Calculated properties

CaIrO3 (Cmcm) | HSE06 | DOS near EF (about ±0.4 eV) 0.248 states/eV per atom
CaZrTi2O7 (C2), F substituting for O (site 3 of 4), 1 in 21 | HSE06 | ΔE_sub 0.28 eV
TaMo2MnRu2 (I4/mmm) | r²SCAN | DOS near EF (about ±0.4 eV) 0.934 states/eV per atom
tetragonal LaCu2GeSi (I4mm), neutral silicon monovacancy (VSi), 25 atoms per supercell | vdW-DF3-opt2 | DOS near EF (about ±0.4 eV) 0.348 states/eV per atom